Calculated properties

According to r2SCAN+rVV10, Pb single atom + V_S(top) in free-standing 1T-PtS2 monolayer (transition-state structure for through-plane migration across the sheet) has a Hirshfeld spin population of Pb, N↑ − N↓ of 0.00 Bohr magnetons and a M_tot of 0.0 Bohr magnetons.